Computed values

When the (001) surface of CdZnS2 [P-4m2] (ending in half a plane of Zn over S) is calculated with r²SCAN, the specific surface energy is 0.66 J m⁻².